First-principles data

The (Si_{Ga} + Cd_{Ga}) complex in hexagonal GaN (charge +1, spin 1/2, about C1 symmetry, nucleus: Ga with 4 N at 1.93 to 1.95 Å, 1.95 Å from the atom with the most spin, the higher in isotropic coupling's size of 2 such) was studied in DD-PBE0 on HSE06 geometries (remark: the isotropic part lacks core polarization), where its isotropic hf interaction constant a of ⁶⁹Ga equals -79.0 MHz and its Ga-69 dipolar hyperfine constant A_dip (A∥ = A_iso + 2A_dip) equals 1.51 MHz.
Within DD-PBE0 on HSE06 geometries, the point defect Re_{Ga} in beta-Ga2O3 (C2/m) (charge +2, spin 1, on the Ga site with 6 O at a mean 2.00 Å, about C1 symmetry, nucleus: Ga with 6 O at 1.90 to 2.12 Å, 3.13 Å from the atom with the most spin) (remark: the isotropic part lacks core polarization) is found to have an isotropic hf interaction constant a of ⁶⁹Ga of 64.0 MHz and a Ga-69 dipolar hyperfine constant A_dip (A∥ = A_iso + 2A_dip) of 2.22 MHz.
The (V_{As} + Si_{As}) complex in cubic GaAs (charge -1, spin 1/2, about C1 symmetry, nucleus: Ga with 4 As at 2.45 to 2.46 Å, 4.13 Å from the atom with the most spin) was studied in HSE06 (remark: this charge is never the stable one; the isotropic part lacks core polarization), where its isotropic hf interaction constant a of ⁶⁹Ga equals 148 MHz and its Ga-69 dipolar hyperfine constant A_dip (A∥ = A_iso + 2A_dip) equals 6.14 MHz.